compound & symmetry & theory & R at λ = 450 nm [%] & R at λ = 550 nm [%] & R at λ = 633 nm [%] & R at λ = 650 nm [%] \\
\hline
monoclinic ZrTi5C3 & C2/m, no. 12 & r²SCAN & 43 & 44 & 42 & 42 \\
monoclinic Ba3Ag2Ga2 & C2/m, no. 12 & r²SCAN & 39 & 46 & 50 & 50 \\
orthorhombic CaNiGa4 & Cmcm, no. 63 & r²SCAN & 61 & 66 & 68 & 68 \\
Y2C & Fd-3m & r²SCAN & 29 & 44 & 37 & 36 \\
rhombohedral Y2Rh3Zn & R-3m, no. 166 & r²SCAN & 61 & 58 & 55 & 55 \\
tetragonal Ca5Ag2In & I4/mcm, no. 140 & r²SCAN & 68 & 68 & 69 & 69 \\
tetragonal Fe2NiAu & P4/mmm, no. 123 & r²SCAN & 58 & 60 & 62 & 63 \\
monoclinic YMg5Pd6 & P2/m, no. 10 & r²SCAN & 49 & 63 & 68 & 68 \\
tetragonal HfCo2RuB & P4/mmm, no. 123 & r²SCAN & 51 & 51 & 49 & 49 \\
Sc3TiP4 & Cmmm & r²SCAN & 41 & 43 & 41 & 40 \\
BaRhBiSb & Cmcm & r2SCAN+rVV10 & 38 & 46 & 48 & 49 \\
tetragonal SrMgIrZn2 & P4/mmm, no. 123 & r²SCAN & 35 & 31 & 28 & 28 \\
rhombohedral Sn8Sb3 & R-3m, no. 166 & r2SCAN+rVV10 & 88 & 89 & 88 & 88 \\
B2 TiPt & Pm-3m, no. 221 & r²SCAN & 33 & 29 & 48 & 56 \\
orthorhombic AgBi3 & Imm2, no. 44 & r2SCAN+rVV10 & 66 & 70 & 69 & 69 \\
orthorhombic HoZn2 & Imma, no. 74 & r²SCAN & 43 & 54 & 57 & 59 \\
orthorhombic Y4Ru3Rh & Pmmm, no. 47 & r²SCAN & 36 & 44 & 49 & 50 \\
tetragonal La2RuRhP2O2 & P-4m2, no. 115 & r²SCAN & 34 & 39 & 39 & 39 \\
orthorhombic Ba2Ti2O5 & Pmmm, no. 47 & r2SCAN+U & 16 & 15 & 12 & 12 \\
Ta12Sn3Sb & Pmmm & r²SCAN & 52 & 54 & 56 & 57 \\
hexagonal Co3Ni & P-6m2, no. 187 & r²SCAN & 69 & 68 & 66 & 66 \\
monoclinic Ta5Mo2 & C2/m, no. 12 & r²SCAN & 51 & 53 & 54 & 54 \\
rhombohedral SrNi2Pt & R-3m, no. 166 & r²SCAN & 53 & 48 & 52 & 53 \\
trigonal NdAl2Ge2 & P-3m1, no. 164 & r²SCAN & 48 & 45 & 42 & 41 \\
Zr2NbRu5B2 & P4/mbm & r²SCAN & 56 & 56 & 56 & 56 \\
orthorhombic MoRh5Pt6 & Immm, no. 71 & r²SCAN & 73 & 75 & 77 & 77 \\
tetragonal Hf4PdGa & I422, no. 97 & r²SCAN & 46 & 55 & 62 & 63 \\
trigonal LaScRh2Ga2 & P-3m1, no. 164 & r²SCAN & 46 & 50 & 56 & 56 \\
PdCu3Au3 & R-3 & r²SCAN & 52 & 59 & 63 & 63 \\
Mg2ZrRh4Ga & P4/mmm & r²SCAN & 50 & 51 & 54 & 54 \\
rhombohedral CaY2P & R-3m, no. 166 & r2SCAN+rVV10 & 24 & 32 & 41 & 43 \\
orthorhombic Ni4PtCu & Cmmm, no. 65 & r²SCAN & 61 & 68 & 72 & 72 \\